First-principles data

1. acetylacetone (enol) adsorbed on diamond(111), with one H on each top C atom, adsorbed without dissociation, 1.14/nm²: r2SCAN+rVV10 shortest nonbonded distance from adsorbate H to surface H 2.32 Å